| compound | space group | case | method | remark | result |
|---|---|---|---|---|---|
| HgZnSSe | R3m | -1.5% biaxial strain in the (0001) plane | Stillinger-Weber (force field) | - | volume per atom 23.6 Å^3/atom |
| hexagonal TaNbN<sub>2</sub> | P-6m2 | +3.6% uniaxial strain along [1-100] | MACE-MPA-0 (machine-learned potential) | - | volume per atom 11.1 Å^3/atom |
| rhombohedral GST-124 | - | - | rVV10 | - | volume per atom 32.5 Å^3/atom |
| Sr2MnGa3O8 | P21 | - | r2SCAN meta-GGA | - | highest spin magnetic moment among all atomic sites 3.620 μ_B |
| tetragonal Hf<sub>2</sub>ZrSiO<sub>8</sub> | P-4m2 | at 1.5 GPa | DFT (PBE) | - | a-axis length 3.494 angstrom; c-axis length 10.63 angstrom; density ρ 7.736 g/cm^3; average nearest-neighbor distance 1.992 angstrom |
| rhombohedral TiNiSi<sub>4</sub> | R-3m | -4.5% uniaxial strain along [1-100], other dimensions held | DFT (PBEsol) | doubtful | E<sub>strain</sub> 22.33 meV per atom |
| rhombohedral Fe<sub>3</sub>Co<sub>2</sub>Pd<sub>2</sub> | R3m | - | EAM (force field) | - | bulk modulus K 160 GPa |
| trigonal Hf<sub>2</sub>WMo<sub>3</sub>N<sub>6</sub> | P3m1 | -0.75% biaxial strain in the (0001) plane | DFT (PBEsol) | - | DOS near E<sub>F</sub> (about ±0.4 eV) 0.343 states/eV per atom; E<sub>strain</sub> 2.437 meV per atom; average in-plane stress (σ<sub>xx</sub> + σ<sub>yy</sub>)/2 (tensile > 0) -5.006 GPa |